InGaZnO$_4$ in the amorphous phase, O atom (neighbours Ga at 1.81 Å (which has 4 O), Zn at 1.97 Å (4 O), In at 2.08 Å (6 O)), defect-free quenched configuration #6, spectral broadening 1 eV, measured ZnO peak used as the energy calibration standard
functional: r²SCAN with a full core hole
remark: not checked against measurements; a learned potential made the glass
O K-edge absorption intensity at the top of peak 1 of 4 (as a cross section): 0.90 Mb
O K-edge absorption cross section at the 2nd of 4 peaks: 0.97 Mb
σ$_{peak}$ (O K-edge XAS, peak 3 of 4): 0.79 Mb
cross section at the 4th of 4 maxima in the O K-edge XANES: 0.42 Mb